Calculated properties

DFT-r2SCAN run on Pd₄Pt₄Zn (I4/mmm) finished: C_abs/V of a small sphere in water (400–700 nm) = 15 μm²/μm³, C_abs/V of a small sphere in water (700–1350 nm) = 2.9 μm²/μm³
DFT-r2SCAN run on Ta₅Mo₄Zn (P4/mmm) finished: C_abs/V of a small sphere in water (400–700 nm) = 12 μm²/μm³, C_abs/V of a small sphere in water (700–1350 nm) = 4.4 μm²/μm³
DFT-r2SCAN run on La2GaAl2 (C2/m) finished: C_abs/V of a small sphere in water (400–700 nm) = 17 μm²/μm³, C_abs/V of a small sphere in water (700–1350 nm) = 6.1 μm²/μm³
DFT-r2SCAN run on Pd₄CuAg₃ (I4/mmm) finished: C_abs/V of a small sphere in water (400–700 nm) = 22 μm²/μm³, C_abs/V of a small sphere in water (700–1350 nm) = 5.7 μm²/μm³
DFT-r2SCAN run on Fe₃NiB₂ (Fmm2) finished: C_abs/V of a small sphere in water (400–700 nm) = 13 μm²/μm³, C_abs/V of a small sphere in water (700–1350 nm) = 4.9 μm²/μm³
DFT-r2SCAN run on YPdPtAg (Pmmm) finished: C_abs/V of a small sphere in water (400–700 nm) = 13 μm²/μm³, C_abs/V of a small sphere in water (700–1350 nm) = 3.8 μm²/μm³
DFT-r2SCAN run on Fe4CoSi (P4/mmm) finished: C_abs/V of a small sphere in water (400–700 nm) = 13 μm²/μm³, C_abs/V of a small sphere in water (700–1350 nm) = 3.9 μm²/μm³
DFT-r2SCAN run on La3Pd2Zn2Si4 (Immm) finished: C_abs/V of a small sphere in water (400–700 nm) = 19 μm²/μm³, C_abs/V of a small sphere in water (700–1350 nm) = 8.1 μm²/μm³